Simulation summary

According to r2SCAN + spin-orbit coupling, C₁₂H₆N₁₈ORb₂ (C2/c) has a r2SCAN-calculated gap including spin-orbit effects of 3.83 eV. At the r2SCAN+rVV10 level, ordered Rb₂Se₀.₅S₀.₅ (R-3m) shows an energy above the convex hull of 4 meV atom⁻¹, a cohesive energy Ec of 2.76 eV atom⁻¹ and a mass per unit volume of 3.12 g cm⁻³. At the r2SCAN+rVV10 level, C₈H₂₀N₂O₁₀ (P2₁/c) shows a Bader partial charge averaged over C sites of 1.05 e, a Bader partial charge averaged over H sites of 0.32 e, a Bader partial charge averaged over O sites of -1.25 e and a Bader partial charge averaged over N sites of -1.18 e. According to HSE06 hybrid DFT, Cd₂Cs₂S₃ (C2/m) has a calculated band gap Eg of 2.47 eV.